Simulation summary

- Rb3K2InCl6 in C2/m: hybrid DFT (HSE06) calculated direct band gap 4.37 eV, calculated E$_{gap}$ with SO coupling 4.23 eV